SnS-structured monolayer SnSe (at +4% strain along the armchair axis with the other axis held, in a form with the polar displacement turned along the zigzag axis, on the polar form's lattice) was studied in DFT-PBEsol (remark: not checked against measurements), where its relative energy E_rel with the polar configuration as reference equals 15.62 meV per 4-atom cell.

Within r²SCAN+rVV10, SnS-structured monolayer GeS (biaxial strain ε = -4%, zero polar displacement, lattice fixed to that of the polar phase) (remark: not checked against measurements; the gap closes away from the polar form, so it's sensitive to the k-mesh) is found to have a relative energy E_rel with the polar configuration as reference of 671.71 meV per 4-atom cell.

Within DFT (LDA), an SnS-type monolayer of GeSe (at +4% strain along the zigzag axis with the other axis held, in a form with no polar shift, on the polar form's lattice) (remark: not checked against measurements) is found to have a relative energy E_rel with the polar configuration as reference of 32.89 meV per 4-atom cell.

monolayer SnS in the SnS-type structure (at +4% biaxial strain, in a form with the cell's two metals shifted opposite ways, on the polar form's lattice) was studied in DFT-r2SCAN (remark: not checked against measurements), where its relative energy E_rel with the polar configuration as reference equals 111.04 meV per 4-atom cell.